Computed values

1. (1 1 0) Ru3PtGeSi3 surface [#99], 6.3 Å film: r2SCAN+SOC density of states within about 0.2 eV of the Fermi level 0.397 states/eV per atom
2. IrRh3Cu3 intermetallic [#176], (0001) slab, 4.3 Å film: r²SCAN density of states within about 0.2 eV of the Fermi level 1.218 states/eV per atom
3. barium iron selenide (BaFe2Se4) [#87], (1 0 0) slab, 3.8 Å film: GGA-PBEsol density of states within about 0.2 eV of the Fermi level 0.521 states/eV per atom, spin polarisation near the Fermi level 30.13 %, largest spin moment on one atom 2.200 μB
4. MoNi8 intermetallic [#139], (1 0 0) slab, 3.7 Å film: r²SCAN density of states within about 0.2 eV of the Fermi level 0.966 states/eV per atom, spin polarisation near the Fermi level -44.29 %, largest spin moment on one atom 0.742 μB
5. iron cobalt boride (FeCo2B), (010) slab, about 10 Å thick, with Pd for the outermost Co: DFT-LDA density of states within about 0.2 eV of the Fermi level 0.964 states/eV per atom, spin polarisation near the Fermi level -50.09 %, largest spin moment on one atom 2.207 μB
6. Mg3In2Ga intermetallic, (010) slab, about 14 Å thick ({110} on the underlying tetragonal axes), with Al for the outermost Ga: TM (remark: doubtful) density of states within about 0.2 eV of the Fermi level 0.422 states/eV per atom
7. cobalt nickel arsenide (CoNiAs) [#216]: DFT-LDA density of states within about 0.2 eV of the Fermi level 0.794 states/eV per atom, mean Fermi velocity 3.160 10⁵ m/s
8. TiW4 [I4/m], (110) surface, 5.0 Å film: HSE density of states within about 0.2 eV of the Fermi level 0.676 states/eV per atom
9. titanium vanadium germanide (Ti2VGe6) [#21], (0 0 1) slab, 20.0 Å film: WC density of states within about 0.2 eV of the Fermi level 0.567 states/eV per atom
10. Mg3PtAu2 intermetallic [#123]: DFT-LDA density of states within about 0.2 eV of the Fermi level 0.321 states/eV per atom
11. Y4SiGeS2 [I-4m2], (100) surface, 8.5 Å film: r²SCAN density of states within about 0.2 eV of the Fermi level 0.170 states/eV per atom
12. Hf3S2SeTe3 [P31m], sheet, 3 layers: TM density of states within about 0.2 eV of the Fermi level 0.168 states/eV per atom